Computed values

lanthanum nickel borocarbide (LaNi2B2C) in I4/mmm was studied in r2SCAN, where its colour CIELAB (L*) equals 77, its colour CIELAB (a*) equals -3, its colour CIELAB (b*) equals 0.00 and its colour CIELAB (C*) equals 3.
Within r2SCAN, Y2CuGa3 in Pmm2 is found to have a colour CIELAB (L*) of 74, a colour CIELAB (a*) of 6, a colour CIELAB (b*) of 6 and a colour CIELAB (C*) of 9.
Within r²SCAN+rVV10, AgTa2S4 in P3m1 is found to have a colour CIELAB (L*) of 60, a colour CIELAB (a*) of 2, a colour CIELAB (b*) of -10 and a colour CIELAB (C*) of 10.
Zr6RuIn2 in P-62m was studied in r2SCAN, where its colour CIELAB (L*) equals 76, its colour CIELAB (a*) equals 0.00, its colour CIELAB (b*) equals 0.00 and its colour CIELAB (C*) equals 0.00.
Within r2SCAN, DyMoC2 in Pnma is found to have a colour CIELAB (L*) of 75, a colour CIELAB (a*) of 2, a colour CIELAB (b*) of 1 and a colour CIELAB (C*) of 3.
Sc3RhIn3Sn2 in P-62m was studied in r2SCAN, where its colour CIELAB (L*) equals 76, its colour CIELAB (a*) equals -4, its colour CIELAB (b*) equals -2 and its colour CIELAB (C*) equals 5.
Within r²SCAN+rVV10, C10H8BrS8 in C2/c is found to have a colour CIELAB (L*) of 43, a colour CIELAB (a*) of -3, a colour CIELAB (b*) of -7 and a colour CIELAB (C*) of 8.
MgZr4C2Bi in P-6m2 was studied in r2SCAN, where its colour CIELAB (L*) equals 75, its colour CIELAB (a*) equals 1, its colour CIELAB (b*) equals 9 and its colour CIELAB (C*) equals 9.